First-principles data

## Ba<sub>4</sub>CaCu<sub>2</sub>O<sub>6</sub>(CO<sub>3</sub>) in Amm2, orthorhombic, element: O, site: O6
BSE on r2SCAN results
depth of the O K edge's first peak under the conduction band by the Bethe-Salpeter equation: 2.1 eV
linear dichroism of the O K edge: 4.86 Mb

## yttrium indium oxide (Y<sub>3</sub>InO<sub>6</sub>) in Ia-3, cubic, element: O
BSE on r2SCAN results
depth of the O K edge's first peak under the conduction band by the Bethe-Salpeter equation: -1.7 eV
linear dichroism of the O K edge: 0.00 Mb

## LiGaW2O8 in P2/c, element: O, site: O3
BSE on r2SCAN results
depth of the O K edge's first peak under the conduction band by the Bethe-Salpeter equation: 1.0 eV
linear dichroism of the O K edge: 1.92 Mb

## CdMoO6P in No. 14, element: O, site: O3
BSE on r2SCAN results
depth of the O K edge's first peak under the conduction band by the Bethe-Salpeter equation: 2.7 eV
linear dichroism of the O K edge: 4.09 Mb

## Al<sub>2</sub>(C<sub>8</sub>H<sub>22</sub>N<sub>2</sub>)(PO<sub>4</sub>)<sub>2</sub>F<sub>2</sub> in P-1, triclinic, element: O
BSE on r2SCAN results
depth of the O K edge's first peak under the conduction band by the Bethe-Salpeter equation: -0.5 eV
linear dichroism of the O K edge: 1.40 Mb

## neodymium copper oxide (Nd<sub>4</sub>Cu<sub>2</sub>O<sub>7</sub>) in C2/m, monoclinic, element: O, site: O3
BSE on r2SCAN results
depth of the O K edge's first peak under the conduction band by the Bethe-Salpeter equation: 0.2 eV
linear dichroism of the O K edge: 1.11 Mb

## Ba3Ga4O9 in P-1, element: O, site: O4
BSE on r2SCAN results
depth of the O K edge's first peak under the conduction band by the Bethe-Salpeter equation: -0.6 eV
linear dichroism of the O K edge: 1.66 Mb

## Sr<sub>3</sub>Ge<sub>2</sub>O<sub>7</sub> in I4/mmm, tetragonal, element: O, site: O1
BSE on r2SCAN results
depth of the O K edge's first peak under the conduction band by the Bethe-Salpeter equation: -1.1 eV
linear dichroism of the O K edge: 4.48 Mb

## scandium titanium oxide (Sc<sub>2</sub>Ti<sub>2</sub>O<sub>7</sub>) in C2/c, monoclinic, element: O, site: O5
BSE on r2SCAN results
depth of the O K edge's first peak under the conduction band by the Bethe-Salpeter equation: 1.4 eV
linear dichroism of the O K edge: 2.30 Mb

## BaCdO2 in Pnma, element: O, site: O2
BSE on r2SCAN results
depth of the O K edge's first peak under the conduction band by the Bethe-Salpeter equation: -1.6 eV
linear dichroism of the O K edge: 1.57 Mb